Calculations on the dissociation of adsorbed Al(CH3)3 into adsorbed Al(CH3)2 and CH3 on the Al/Co-terminated CoAl(110) surface bearing 3.3 CH2CHCH2 per nm² (in-plane cell area 0.91 nm²) with r²SCAN+rVV10//rev-vdW-DF2 (remark: the same calculation in rev-vdW-DF2 missed its lab check on clean surfaces' barriers; only an estimate, as no saddle converged; the slab's lower magnetic state isn't used; DFT didn't follow the whole path) yield an activation barrier from the adsorbed reactant of 0.54 eV, a reverse activation barrier from the separately adsorbed products of 1.54 eV and an energy of the transition state relative to the gas-phase reactant of -0.72 eV.

Calculations on SiCl4(a) → SiCl3(a) + Cl(a) on Si-terminated TaSi2(10-12) predosed to a coverage of 6.5 I atoms/nm² (in-plane cell area 1.53 nm²) with RPBE//rev-vdW-DF2 (remark: the surface itself rearranges; an adsorbed state may be short-lived; the barrier may be too high, as the path starts above the reactants' lowest state; the layer rearranges into a higher form than its reference, and a lower one may exist; the search may have missed a lower arrangement of the layer; DFT didn't follow the whole path; the reactant is unbound in this method, so this means little) yield an activation barrier from the adsorbed reactant of 4.02 eV.

With optB88-vdW//rev-vdW-DF2, we obtain for the reaction HI* → H* + I* on Si-terminated MnP-type RhSi(011) (axes b < a < c) precovered with 8.8 I per nm² (1.58 nm² cell) (remark: the same calculation in rev-vdW-DF2 missed its lab check on clean surfaces' barriers; the barrier may be too high, as the path starts above the reactants' lowest state; the barrier may be too low, as DFT didn't follow the whole path) an activation barrier from the adsorbed reactant of 1.08 eV and an energy of the transition state relative to the gas-phase reactant of 0.70 eV.

With r²SCAN+rVV10//rev-vdW-DF2, we obtain for the formation of Ni(CH2CHCH2)(CH2CHCH)* and H* from Ni(CH2CHCH2)2* on the Al/Ni-terminated NiAl(110) slab with C2H5 preadsorbed at a surface density of 5.3 nm⁻² (in-plane cell area 0.94 nm²) (remark: the same calculation in rev-vdW-DF2 missed its lab check on clean surfaces' barriers; the layer has a lower arrangement that the search missed; the layer rearranges into a higher form than its reference, and a lower one may exist) an activation barrier from the adsorbed reactant of 1.48 eV and an energy of the transition state relative to the gas-phase reactant of 0.87 eV.

Calculations on the dissociation of adsorbed HCOOH into adsorbed HCO and adsorbed OH on Ru(0001) bearing 0.6 p-cymene molecules per nm² (1.59 nm² cell, cymene: p-cymene) with RPBE//rev-vdW-DF2 yield an activation barrier from the adsorbed reactant of 0.59 eV.

Calculations on the reaction AlH(CH3)2* → AlH(CH3)* + CH3* on Al/Rh-terminated RhAl(110) precovered with 3.0 PF3 per nm² (1.01 nm² cell) with optB88-vdW//rev-vdW-DF2 (remark: the same calculation in rev-vdW-DF2 missed its lab check on clean surfaces' barriers; the layer rearranges into a higher form than its reference, and a lower one may exist) yield an activation barrier from the adsorbed reactant of 0.32 eV and an energy of the transition state relative to the gas-phase reactant of -1.85 eV.

With r²SCAN+rVV10//rev-vdW-DF2, we obtain for the reaction Rh(EtCp)(cod)* → Rh(cod)* + (EtCp)* on Rh(111) precovered with 7.6 O per nm² (1.57 nm² cell, cod: 1,5-cyclooctadiene) (remark: the same calculation in rev-vdW-DF2 missed its lab check on clean surfaces' barriers; includes a transfer of charge that depends on the cell, and is probably overstated; the layer has a lower arrangement that the search missed; the layer rearranges into a higher form than its reference, and a lower one may exist; the search may have missed a lower arrangement of the layer; the saddle is mainly another motion than the bond's breaking; the slab's lower magnetic state isn't used) an activation barrier from the adsorbed reactant of 0.96 eV.

With optB88-vdW//rev-vdW-DF2, we obtain for the reaction CH3N* → CH3* + N* on Al-terminated D023-ZrAl3(110) (remark: the same calculation in rev-vdW-DF2 missed its lab check) an activation barrier from the adsorbed reactant of 1.63 eV.

Calculations on the reaction Al(acac)(CH3)* → Al(acac)* + CH3* on Al/Ru-terminated RuAl(110) (acac: acetylacetonate) with r²SCAN+rVV10//rev-vdW-DF2 (remark: the same calculation in rev-vdW-DF2 missed its lab check; the slab's lower magnetic state isn't used) yield an activation barrier from the adsorbed reactant of 0.58 eV.

With optB88-vdW//rev-vdW-DF2, we obtain for the reaction Mo((CH3)3CN)2(N(CH3)2)2* → Mo((CH3)3CN)(N(CH3)2)2* + (CH3)3CN* on Si-terminated tetragonal MoSi2(112) precovered with 4.8 Cl per nm² (1.65 nm² cell) (remark: the same calculation in rev-vdW-DF2 missed its lab check on clean surfaces' barriers; the surface itself rearranges; the layer rearranges into a higher form than its reference, and a lower one may exist; only an estimate, as no saddle converged) an activation barrier from the adsorbed reactant of 2.35 eV and an energy of the transition state relative to the gas-phase reactant of 0.48 eV.

With r²SCAN+rVV10//rev-vdW-DF2, we obtain for the elementary step SiI2* + * → SiI* + I* on Mo5Si3(110) with Si termination (remark: the same calculation in rev-vdW-DF2 missed its lab check) an activation barrier from the adsorbed reactant of 0.34 eV and an energy of the transition state relative to the gas-phase reactant of -2.79 eV.

With r²SCAN+rVV10//rev-vdW-DF2, we obtain for the reaction Si2H6* → SiH3SiH2* + H* on Si-terminated NiSi2(111) precovered with 15.6 Ni per nm² (1.15 nm² cell) (remark: the same calculation in rev-vdW-DF2 missed its lab check on clean surfaces' barriers; the surface itself rearranges; an adsorbate has partly split) an activation barrier from the adsorbed reactant of 0.55 eV.

With RPBE//rev-vdW-DF2, we obtain for the reaction CHCHCHCHCHC* → CHCCHCHCHC* + H* on Pt(111) an activation barrier from the adsorbed reactant of 0.62 eV.

With RPBE//rev-vdW-DF2, we obtain for the reaction Al(N(CH3)2)3* → Al(N(CH3)2)2* + N(CH3)2* on Al-terminated θ-CuAl2(001) precovered with 2.2 Me-amd per nm² (1.83 nm² cell, Me-amd: N,N'-dimethylacetamidinate) (remark: the layer rearranges into a higher form than its reference, and a lower one may exist; the layer has a lower arrangement that the search missed; the reactant is unbound in this method, so this means little) an activation barrier from the adsorbed reactant of 1.24 eV.

Calculations on the transfer of one hydrogen atom from SiH2I2* to the surface, leaving SiHI2*, on Cl-modified CoSi(100) (Co/Si-terminated, 8.5 preadsorbed Cl/nm²) (in-plane cell area 1.17 nm²) with RPBE//rev-vdW-DF2 (remark: the surface itself rearranges; it may split as it lands; the layer rearranges into a higher form than its reference, and a lower one may exist; the reactant is unbound in this method, so this means little) yield an activation barrier from the adsorbed reactant of 3.16 eV.

Calculations on the reaction MoO2I2* → MoO2I* + I* on Mo(321) precovered with 5.4 Si per nm² (1.11 nm² cell) with optB88-vdW//rev-vdW-DF2 (remark: the same calculation in rev-vdW-DF2 missed its lab check on clean surfaces' barriers; it may split as it lands) yield an activation barrier from the adsorbed reactant of 0.27 eV.

With r²SCAN+rVV10//rev-vdW-DF2, we obtain for Ta(CH3O)4(NH2)* decomposition to Ta(CH3O)3(NH2)* and CH3O* over the N-terminated (10-11) facet of epsilon-TaN (remark: the same calculation in rev-vdW-DF2 missed its lab check; a bond is so stretched that an adsorbate may be little more than its pieces) an activation barrier from the adsorbed reactant of 0.07 eV.

With optB88-vdW//rev-vdW-DF2, we obtain for Ni(CH2CHCH2)2* → Ni(CH2CHCH2)* + CH2CHCH2* on CH2CHCH2-precovered (1.7 nm⁻²) Ni/Si-terminated NiSi(111) (in-plane cell area 1.16 nm²) (remark: the same calculation in rev-vdW-DF2 missed its lab check on clean surfaces' barriers; the layer rearranges into a higher form than its reference, and a lower one may exist) an activation barrier from the adsorbed reactant of 0.13 eV and an energy of the transition state relative to the gas-phase reactant of -2.03 eV.

With rev-vdW-DF2, we obtain for SiN(CH3)2* dissociation to N(CH3)2* and Si* on CoSi2(110) with mixed Co/Si termination (remark: this method missed its lab check) an activation barrier from the adsorbed reactant of 1.02 eV.

With r²SCAN+rVV10//rev-vdW-DF2, we obtain for the conversion of adsorbed CH3CH2I to adsorbed C2H5 plus adsorbed iodine on Ir(111) covered beforehand by 1.9 hfac per nm² (1.61 nm² cell, hfac: hexafluoroacetylacetonate) (remark: the same calculation in rev-vdW-DF2 missed its lab check on clean surfaces' barriers; further bonds break past the saddle) an activation barrier from the adsorbed reactant of 0.37 eV and a reverse activation barrier from the separately adsorbed products of 1.58 eV.

With r²SCAN+rVV10//rev-vdW-DF2, we obtain for the reaction Sc(N(CH3)2)3* → Sc(CH3NCH2)(N(CH3)2)2* + H* on Al/Sc-terminated Al3Sc(111) precovered with 5.4 C2H5 per nm² (in-plane cell area 2.03 nm²) (remark: the same calculation in rev-vdW-DF2 missed its lab check on clean surfaces' barriers; the barrier may be too high, as the path starts above the reactants' lowest state) an activation barrier from the adsorbed reactant of 1.28 eV and an energy of the transition state relative to the gas-phase reactant of 0.25 eV.

Calculations on the reaction Al(C2H5)(Cp)* → Al(C2H5)* + (Cp)* on Al/Cu-terminated η2-CuAl(001) (axes b < c < a) with rev-vdW-DF2 (remark: this method missed its lab check) yield an activation barrier from the adsorbed reactant of 0.03 eV.

Calculations on the reaction CCCHCHCC* → CHCHCC* + C2* on Si/Ti-terminated Ti5Si3(0001) with RPBE//rev-vdW-DF2 (remark: the program warned about an electronic state) yield an activation barrier from the adsorbed reactant of 1.21 eV.

Calculations on MoO2Cl2(a) → MoO2Cl(a) + Cl(a) on Si-terminated Mo3Si(110) predosed to a coverage of 14.8 H atoms/nm² (in-plane cell area 1.35 nm²) with optB88-vdW//rev-vdW-DF2 (remark: the same calculation in rev-vdW-DF2 missed its lab check on clean surfaces' barriers; the layer rearranges into a higher form than its reference, and a lower one may exist; an adsorbed state may be short-lived) yield an activation barrier from the adsorbed reactant of 0.49 eV.